crystal  system  theory  remark  result
adsorbed CH2 on Mo(110) with preadsorbed CH2CHCH2 at 2.7 per nm²  periodic surface cell of 1.12 square nanometres  r²SCAN+rVV10//rev-vdW-DF2  the same calculation in rev-vdW-DF2 missed its lab check on clean surfaces  formation energy referenced to gas-phase CH4 and H2 0.15 eV; E_ads − E_ads(clean surface), positive if weaker -0.05 eV
adsorbed CHOH on Ir(211) with preadsorbed CH2CHCH2 at 1.8 per nm²  periodic surface cell of 1.09 square nanometres  r²SCAN+rVV10//rev-vdW-DF2  the same calculation in rev-vdW-DF2 missed its lab check on clean surfaces  formation energy relative to CH4(g), H2O(g) and H2(g) 0.51 eV; E_ads − E_ads(clean surface), positive if weaker 0.04 eV
interstitial C near the interface of SiO2 on the polar faces of 4H-SiC (model 3)  4.8 Å into the amorphous SiO2 from interface 1, the Si face, (0001), of 4H-SiC against SiO2, bonded to 1 O + 1 Si at charge +2, bonded to 1 O + 2 Si at charge -2, Fermi level at the VBM of 4H-SiC, against graphite  HSE06 hybrid DFT  one site in one model; includes a wider rearrangement of the stack; the defect moves or rebonds away from this site; its depth differs with its charge; not checked against measurements  ΔEf, charge state +2 3.35 eV
CH2OH adsorbed on Al-terminated NiAl(100)  -  optB88-vdW//rev-vdW-DF2  the same calculation in rev-vdW-DF2 missed its lab check  formation energy relative to CH4(g), H2O(g) and H2(g) -0.06 eV
CH3CH2CHC adsorbed on Al/Ru-terminated RuAl(110)  -  optB88-vdW//rev-vdW-DF2  the same calculation in rev-vdW-DF2 missed its lab check  formation energy referenced to gas-phase CH4 and H2 2.77 eV
W vacancy near the amorphous Al2O3/monolayer WSe2 interface  3.2 Å into the monolayer WSe2 from interface 2, at a site bonded to 6 Se, Fermi level at the VBM of monolayer WSe2, against bcc W  HSE06+D3(BJ)  one site in one model; the carrier is trapped on other atoms nearby; a hybrid's energy for a metal is a doubtful reference; not checked against measurements  ΔEf, charge state -1 6.56 eV; ΔEf, charge state -2 7.60 eV
interstitial Si near the interface of HfO2/SiO2 on Si(001)  2.5 Å into the amorphous HfO2 from interface 2, the first interface of SiO2 with HfO2, bonded to 1 Hf + 3 O at charge +2, bonded to 1 Hf + 3 O at charge 0, Fermi level at the VBM of Si, against Si  r2SCAN meta-GGA  one site in one model; includes a wider rearrangement of the stack; not converged with the cell's size; not checked against measurements  ΔEf, charge state +2 0.16 eV
HCO adsorbed on Rh(211) precovered with 1.7 (Cp) per nm²  1.78 nm² cell  RPBE//rev-vdW-DF2  the same calculation in rev-vdW-DF2 missed its lab check on clean surfaces; the search may have missed a lower arrangement of the layer  formation energy relative to CH4(g), H2O(g) and H2(g) 1.54 eV